Computed values

the aqueous cleavage of the Ge-Ge bond of Ge(GeH3)(OH)2-GeH3 (a cluster model of germanium) by HF, 6 further explicit waters, etchant at 1 mol/L, an alternative to the lowest path found, direct path with no adduct by PBE0-D3(BJ)/SMD//B3LYP-D4 (remark: this method missed its lab check; ωB97M-V's barriers for Ge and SiGe are far above those from measured etch rates) → largest free energy barrier at 25 °C measured from the reactants or any preceding minimum 129.5 kJ/mol